First-principles data

compound; symmetry; system; method; remark; net p spin on the atom (in its PAW sphere) [electrons]
alpha-aluminum oxide; -; N at the O position, charge +2, spin 1/2, about C1 symmetry, nucleus: O with 4 Al at 1.88 to 2.08 Å, 2.52 Å from the atom with the most spin; DFT-HSE06; -; 0.038
monoclinic hafnia; -; W at the Hf position, charge -2, spin 1, about C1 symmetry, nucleus: O with 3 Hf at 2.06 to 2.13 Å, 2.8 Å from the atom with the most spin; DFT-HSE06; this charge is never the stable one; 0.011
α-quartz silicon dioxide; P3₂21, No. 154; complex of C at the O position and Mg at the Si position, charge -1, spin 1/2, about C1 symmetry, nucleus: O with 1 C at 1.40 Å and 1 Si at 1.60 Å, 1.4 Å from the atom with the most spin; DFT-HSE06; -; 0.066